| crystal | symmetry | system | method | remark | result |
|---|---|---|---|---|---|
| interstitial H near the interface of SiO2 on Si(111) | - | 0.1 Å into the amorphous SiO2 from interface 1, bonded to 2 Si at charge +1, bonded to 1 Si at charge -1 | TASK | one site in one model; its rebonding leaves an atom further out short of a bond; the same calculation in HSE06 missed its lab check | effective Hubbard correlation energy U of the defect at charge 0 -0.12 eV |
| fivefold-coordinated site on FeF3(01-12) | - | reaction Fe* + 3 F* + Hacac(g) → Fe vacancy + FeF2(acac)(g) + HF(g) at a top Fe atom (originally bonded to 5 F), surface area of 1.33 nm² per cell | r2SCAN+rVV10 | this method missed its lab check on which materials etch | overall ΔE per removed atom 3.87 eV |
| α-quartz silica | - | oxygen–silicon divacancy (v_O–v_Si), most stable configuration of each charge state | HSE06 hybrid DFT | depends on the cell's size; not checked against measurements | change in defect formation energy at -1.5% volumetric strain under hydrostatic deformation, charge state -2, Fermi level at the VBM -281 meV; strain-induced shift in formation energy under -2% in-plane biaxial strain on (001), q = -2, EF = E_VBM -705 meV; formation enthalpy change of the defect in charge state -2 with uniaxial loading along [100] to -1% strain, preferred orientation, Fermi energy at the valence-band edge -401 meV; formation enthalpy change of the defect in charge state -2 with uniaxial loading along [100] to +1% strain, preferred orientation, Fermi energy at the valence-band edge -27 meV |
| beta-gallium(III) oxide | - | fluorine-vacancy pair (F_O–v_Ga), CN(Ga site) = 4 O at 1.84 Å on average, CN(O site) = 3 Ga at 1.91 Å on average, total moment 3 μ_B in the +1 charge state and 2 μ_B in the 0 charge state, using the metastable structure of the 0 charge state | r2SCAN meta-GGA | the spin is unsure; from an extrapolated curve; such values missed their lab check | relaxation energy in charge state +1, from the equilibrium geometry of charge state 0 0.88 eV; Huang–Rhys S of the final charge state +1 after a vertical transition at the geometry of charge state 0 21 |
| a-HfO2 with OH coverage of 6.7 nm⁻² | - | surface O atom (bonded to Hf, and to Hf of the adsorbate; level with the adsorbate-free surface's top heavy atom) beside the adsorbed product of the step O-Hf(NMe2)3* + H2O → O-Hf(NMe2)2(OH)* + HNMe2 (earlier: Hf(NMe2)4 binds at O-H and loses NMe2 as HNMe2), θ = 0.84 nm⁻² | r2SCAN on r2SCAN+rVV10 geometries | one small patch, and a learned potential made the glass; the product may have lower forms | ground-state Bader charge of O -1.22 e; Q_Bader of O (final state, incl. core-hole charge) -0.72 e |
| adsorbate-free Co(0001) | - | surface Co atom (bonded to 9 Co, and to O and Cl of the adsorbate; 0.2 Å above the adsorbate-free surface's top heavy atom) beside intact adsorbed MoOCl4, θ = 1.19 nm⁻² | RPBE ΔSCF on r2SCAN+rVV10 geometries | its lab check passed, but had no case like this; at best metastable, as a reacted form is lower; about the mean of a spin-split line | Co 2p3/2 binding energy shift relative to the substrate peak -0.17 eV |
| hydroxylated monoclinic ZrO2(001), with 7.5 bridging OH per nm² | - | reaction O-H* + ZnEt2 → O-ZnEt* + C2H6 (first ligand exchange), 1.07 nm² cell | HSE06-D3(BJ)//r2SCAN+rVV10 | r2SCAN+rVV10 missed its lab check on barriers | Ea (from the adsorbed state) 0.58 eV; TS energy relative to isolated reactants -0.63 eV; reverse activation energy relative to the adsorbed products 1.67 eV; largest energy rise from any state to any later state along the reaction coordinate, including product desorption 0.58 eV |
| a-In–Ga–Zn–O with cation ratio In:Ga:Zn = 2:1:3 | - | O atom (bonded to 4 Zn at 1.96 to 2.03 Å), quenched sample no. 4, free of defects | r2SCAN with semicore states | such values missed their lab check; a learned potential made the glass | ¹⁷O NMR quadrupolar coupling parameter C_Q 3.50 MHz |
| C | Fd-3m | Co on C's site, charge -2, 3 unpaired electrons, no free-carrier scattering, 1e20 defects/cm³ | HSE06 (partly with r2SCAN force constants) + T-matrix and Boltzmann transport | the same calculation in r2SCAN missed its lab check on dopants that give free carriers; leaves out scattering by the defect's spin or reorientation; from a small supercell, whose images affect the defect strongly | κL (300 K, boundary MFP 20 nm) 62.7 W/(m K); κL (300 K, boundary MFP 100 nm) 166 W/(m K); κL (300 K, boundary MFP 1000 nm) 314 W/(m K) |
| wurtzite GaN | P63mc | Ca on Ga's site next to Fe on Ga's site, charge +1, spin 5/2, about Cs symmetry, nucleus: N with 3 Ga at 1.97 Å and 1 Ca at 2.31 Å, 5.3 Å from the atom with the most spin | HSE06 hybrid DFT | the ground state is unsure | l = 1 component of the spin population in the atom's PAW sphere 0.493 electrons |
| H/W(110) at a coverage of 10.6 atoms/nm² | - | recoil ejection of W from the surface, W launched straight out along the surface normal, 10×W-W + 3×W-H bonds, 1.06 Å under the highest atom, A = 0.85 nm², T = 0 K | r2SCAN molecular dynamics | this method missed its lab check on differences between elements' cohesive energies; the free atom's calculated spin isn't the real one's; it probably has to squeeze past another atom | Eth for recoil ejection 11.1 eV; threshold recoil energy / frozen-atom removal energy 1.08 |
| tetragonal magnesium fluoride | P42/mnm | rutile-type structure, shear on (001) along [010], other stresses relaxed | DFT (PBEsol) | not checked against measurements | γ_eng at τ_peak 33.7 % |
| reaction AlH(N(CH3)2)* → AlH* + N(CH3)2* on Al/Cu-terminated θ-CuAl2(101) | - | - | harmonic transition-state theory on rev-vdW-DF2 | this method missed its lab check on barriers | log10(kf/s⁻¹) at 200 °C 3.1; log10(kf/s⁻¹) at 300 °C 4.9; log10(kf/s⁻¹) at 400 °C 6.1; log10 of the reverse rate constant in s⁻¹ at 300 °C, per site at unit coverages 6.2 |
| β-phase Ga2O3 (C2/m) at a doping level of 3.2×10²¹ cm⁻³ (Re substituting for 8.33% of the Ga atoms) | - | ordered neutral dopants, site CN = 6 (O neighbors), undoped-host lattice (r2SCAN), w/o SOC | LAK on r2SCAN geometries | not checked against measurements; dopant states pin the Fermi level, so the carrier count is an estimate | calculated centre of gravity of the lowest majority-spin impurity band in the gap above the valence-band edge 2.52 eV; calculated lower band edge of the lowest impurity band in the majority-spin channel inside the gap, above the valence-band top 2.34 eV; calculated upper edge of the lowest impurity band for majority spin in the forbidden gap relative to the valence-band top 2.67 eV; fractional occupation of the lowest-energy majority-spin impurity band in the gap 100 %; percentage of the lowest majority-spin impurity band in the gap residing on Re 75 %; Re-neighbor share of the lowest majority-spin in-gap impurity band 17 % |
| tetragonal zirconium trialuminide | I4/mmm | free-standing wire, 1.36 nm across and running along [110],, Strukturbericht D0₂₃, 48 atoms per translational repeat, stoichiometry Al36Zr12 | PBEsol + non-self-consistent spin-orbit coupling on rescaled r2SCAN geometries | functionals differ widely on its moments; its moments gain little, and may vanish with more k-points; run without spin, though it may be magnetic | g(EF), electronic density of states per atom at the Fermi level 0.594 states/(eV atom) |
| a-In–Ga–Zn–O with cation ratio In:Ga:Zn = 4:2:3 | - | In atom (neighbours O at 2.02, 2.15, 2.15, 2.23 and 2.37 Å; nearest metal Zn at 2.96 Å; 2.27 Å from the defect) at an O vacancy with one H 3.5 Å away (charge 0; as H on metal; the missing O was bonded to 1 In, 1 Ga and 2 Zn; the metals nearest to the vacant site are In at 1.7 Å, In at 2.2 Å, In at 2.3 Å, Zn at 2.9 Å and Ga at 3.4 Å) | r2SCAN meta-GGA | a learned potential made the glass; this form is never the stable one in HSE06 | site-projected s spin magnetisation (PAW sphere) 0.019 electrons; p contribution to the atom's net spin in its projector augmented-wave (PAW) sphere 0.028 electrons; d-projected spin population within the atomic PAW sphere 0.010 electrons |